According to HSE06, neutral C at an interstitial site in PtCu6 (I4/mmm) (35-atom host supercell) has a density of states within about 0.4 eV of the Fermi level of 0.229 states/eV per atom.
According to BEEF-vdW, Co2PtNi8 (C2/m) has a density of states within about 0.4 eV of the Fermi level of 1.279 states/eV per atom, a spin polarisation near the Fermi level of -66.07 % and a largest spin moment on one atom of 1.768 μB.
According to optPBE-vdW, ZrCu4Zn (F-43m) has a density of states within about 0.4 eV of the Fermi level of 0.398 states/eV per atom.
At the HISS level, Y at the Ti position in L12 TiPt3 (site fraction 1/8) shows a density of states within about 0.4 eV of the Fermi level of 0.195 states/eV per atom.
According to HSE06+D3(BJ), Cl at the S position (site 3 of 6) in TiSn3S6Te2 (P3m1) (site fraction 1/24) (remark: doubtful) has a density of states within about 0.4 eV of the Fermi level of 0.222 states/eV per atom.
At the PBEsol level, MoPtPdNi (P4mm) shows a density of states within about 0.4 eV of the Fermi level of 0.904 states/eV per atom.
At the optB86b-vdW level, RhBiS2 (R-3m) shows a density of states within about 0.4 eV of the Fermi level of 0.262 states/eV per atom.
At the MVS level, a neutral Sc vacancy in Sc2Fe3Ir (R-3m) (24-atom cell) shows a density of states within about 0.4 eV of the Fermi level of 0.693 states/eV per atom, a spin polarisation near the Fermi level of -47.62 %, a net spin moment of the cell of 28.19 μB and a largest spin moment on one atom of 2.825 μB.
According to optB88-vdW, Mn2Au3Al (P4mm) has a density of states within about 0.4 eV of the Fermi level of 0.609 states/eV per atom, a spin polarisation near the Fermi level of -47.35 % and a largest spin moment on one atom of 3.855 μB.
At the HSE06 level, neutral W on the Ge site in W3Ge (Pm-3n) (32-atom host supercell) shows a density of states within about 0.4 eV of the Fermi level of 0.431 states/eV per atom.
According to r2SCAN, vanadium at the Si position in ditantalum silicide (Ta2Si) (I4/mcm) (site fraction 1/8) has a density of states within about 0.4 eV of the Fermi level of 0.639 states/eV per atom.
According to vdW-DF2, a neutral Al interstitial in Y3IrNi2Al3 (P31m) (27-atom host supercell) has a density of states within about 0.4 eV of the Fermi level of 0.619 states/eV per atom.
According to HSEsol, a neutral vacancy on the Pd sublattice in Zr3PdZn2 (P4/mmm) (24-atom host supercell) has a density of states within about 0.4 eV of the Fermi level of 0.634 states/eV per atom.
According to r2SCAN, Ag at the Zn position in Sc4Co3Zn (P4/mmm) (site fraction 1/4) has a density of states within about 0.4 eV of the Fermi level of 0.488 states/eV per atom, a spin polarisation near the Fermi level of 16.96 % and a largest spin moment on one atom of 1.210 μB.
At the r²SCAN+rVV10 level, Zr4Co3RuSi4 (P-1) shows a density of states within about 0.4 eV of the Fermi level of 0.521 states/eV per atom and an energy of mixing from ZrCoSi and ZrRuSi in the Cmcm structure of 0.856 meV/atom.
At the r2SCAN level, CaLa3Se4 (Cmmm) shows a density of states within about 0.4 eV of the Fermi level of 0.511 states/eV per atom.
At the HSE06 level, Al on a lattice site (12-fold site) in A15 tungsten (site fraction 1/32) shows a density of states within about 0.4 eV of the Fermi level of 0.351 states/eV per atom.
At the r2SCAN level, a neutral vacancy on the Si sublattice (site 6 of 7) in SnSi7C2 (Cm) (30-atom host supercell) shows a density of states within about 0.4 eV of the Fermi level of 0.059 states/eV per atom.
At the mTASK level, a neutral Y vacancy in YSc3Ni4 (R-3m) (32-atom cell) shows a density of states within about 0.4 eV of the Fermi level of 0.597 states/eV per atom.
At the HSE06 level, a neutral Ga vacancy in AuGa2Se4 (P-42m) (28-atom cell) shows a density of states within about 0.4 eV of the Fermi level of 0.346 states/eV per atom.
At the r2SCAN level, Co at the Pd position (site 3 of 4) in Ca2ZrPd9 (P4/mmm) (site fraction 1/18) shows a density of states within about 0.4 eV of the Fermi level of 0.520 states/eV per atom, a spin polarisation near the Fermi level of -11.68 %, a net spin moment of the cell of 2.395 μB and a largest spin moment on one atom of 2.092 μB.
According to rMS-RPBEl, C15 NbCo2 has a density of states within about 0.4 eV of the Fermi level of 1.437 states/eV per atom.
According to r2SCAN, Mn at the In position in B2 RhIn (site fraction 1/16) has a density of states within about 0.4 eV of the Fermi level of 0.434 states/eV per atom, a spin polarisation near the Fermi level of 4.11 %, a net spin moment of the cell of 5.229 μB and a largest spin moment on one atom of 4.258 μB.
According to BEEF-vdW, Si substituting for In (6-fold site) in Ni3AgIn2 (P-6m2) (1 in 12) has a density of states within about 0.4 eV of the Fermi level of 0.693 states/eV per atom.